DFT results

| formula | space group | case | method | remark | axial ⁹³Nb hyperfine coupling b (A∥ = a + 2b) [MHz] |
|---|---|---|---|---|---|
| m-HfO2 | - | Nb-Si pair (Nb(Hf)–Si(Hf)), charge 0, spin 1/2, about C1 symmetry, nucleus: Nb with 7 O at 2.01 to 2.27 Å, part of the defect and with the most spin | PBEsol on HSE06 geometries | transition-metal guests' couplings missed their lab check; the orbital term is left out, and may be large | -91.6 |
| monoclinic ZrO2 | P2_1/c | Nb-vacancy pair (Nb(Zr)–V(O)), charge -2, spin 1/2, on the O site with 4 Zr at a mean 2.21 Å, about C1 symmetry, nucleus: Nb with 6 O at 2.07 to 2.36 Å, part of the defect and with the most spin | r2SCAN on HSE06 geometries | transition-metal guests' couplings missed their lab check; the orbital term is left out, and may be large; in a test radical the isotropic part was over 25% off the all-electron value | -55.2 |